Simulation summary

Compound & Space group & Case & Method & Remark & Energy relative to the Ibam structure [meV/atom] \\
\hline
ZnSiO$_3$ & Ibam & started as C2/c & SevenNet-0 (machine-learned potential) & - & -0.010 \\
SiSe$_2$ & P$\bar{3}$m1 & - & DFT (LDA) & - & -0.340 \\
SiS$_2$ & Pa$\bar{3}$ & - & r2SCAN+D3(BJ) & doubtful: it includes the strain energy of another functional's geometry & 504.6 \\